Calculated properties

- amorphous indium-gallium oxide (1:5 In:Ga), Ga atom (bonded to 4 O; 3.34 Å from the defect) at an O vacancy holding one H (charge +1; as H on metal; the missing O was bonded to 1 In and 2 Ga; nearest metals Ga at 1.7 Å, Ga at 1.8 Å, In at 2.6 Å, Ga at 3.3 Å and In at 3.7 Å): LAK on r2SCAN geometries (remark: such values missed their lab check; a learned potential made the glass) quadrupole coupling C_Q of ⁷¹Ga -15.3 MHz